formula & system & theory & remark & infrared intensity lost (per cell, as that of one line of the same height) [km/mol] \\
\hline
hydroxylated α-cristobalite SiO$_2$(101) (single silanols, 4.9 OH/nm²) & loss peak (mostly the O-H stretch of hydrogen-bonded OH bonded to Si; the higher in wavenumber of 2 such) in the infrared difference spectrum (after less before, reacting groups only, field normal to the surface, 20 cm-1 line width) of the step In-O-H* + HfCl4 → In-O-HfCl3* + HCl (earlier: InMe3 binds at O-H and loses Me as CH4, then H2O replaces the grafted group's Me with OH, releasing CH4 (twice)), 1.6 nm² cell & r2SCAN+rVV10 & not checked against measurements; the product may have lower forms & 300 \\
(0001)-oriented α-Al$_2$O$_3$ with a hydroxylated surface (15.3 bridging OH sites/nm²) & loss peak (mostly the antisymmetric deformation of CH3 bonded to N) in the infrared difference spectrum (after less before, reacting groups only, field normal to the surface, 20 cm-1 line width) of the step O-H* + O-SiMe2(NMe2)* → (O)2SiMe2* + HNMe2 (earlier: SiMe2(NMe2)2 binds at O-H and loses NMe2 as HNMe2), 1.4 nm² cell & r2SCAN+rVV10 & not checked against measurements; the product may have lower forms & 7.4 \\
2×1-reconstructed (100) face of silicon with each row consisting of identically oriented NH$_2$–Si–Si–H dimers & loss peak (mostly the symmetric N-H stretch of NH2 bonded to Si) in the infrared difference spectrum (after less before, reacting groups only, field normal to the surface, 20 cm-1 line width) of the step N-H* + MoO2Cl2 → N-MoO2Cl* + HCl, 1.2 nm² cell & r2SCAN+rVV10 & not checked against measurements; the product may have lower forms & 14 \\
β-Si3N4(0001) with 6.0 NH2 and 6.0 NH per nm² & loss peak (mostly the twist of CH2 bonded to C and N) in the infrared difference spectrum (after less before, reacting groups only, field normal to the surface, 20 cm-1 line width) of the step N-Hf(NH2)(NEtMe)2* + NH3 → N-Hf(NH2)2(NEtMe)* + HNEtMe (earlier: Hf(NEtMe)4 binds at N-H and loses NEtMe as HNEtMe, then NH3 replaces the grafted group's NEtMe with NH2, releasing HNEtMe), 1.5 nm² cell & r2SCAN+rVV10 & not checked against measurements; the product may have lower forms & 5.6 \\
hydroxylated hexagonal La2O3(0001), with 10.0 OH per nm² & loss peak (mostly the O-H stretch of OH bonded to three La) in the infrared difference spectrum (after less before, reacting groups only, field normal to the surface, 20 cm-1 line width) of the step O-H* + MoO2Cl2 → O-MoO2Cl* + HCl, 1.2 nm² cell & r2SCAN+rVV10 & not checked against measurements; one of several forms of this termination; the product may have lower forms & 9.4 \\
AlN(10$\bar{1}$0) with 1 ML NH$_2$ atop surface Al and 1 ML H atop surface N (one per site) & loss peak (mostly the symmetric N-H stretch of NH2 bonded to Hf) in the infrared difference spectrum (after less before, reacting groups only, field normal to the surface, 20 cm-1 line width) of the step N-H* + N-Hf(NH2)3* → (N)2Hf(NH2)2* + NH3 (earlier: HfCl4 binds at N-H and loses Cl as HCl, then NH3 replaces the grafted group's Cl with NH2, releasing HCl (three times)), 0.9 nm² cell & r2SCAN+rVV10 & not checked against measurements; the product may have lower forms & 4.3 \\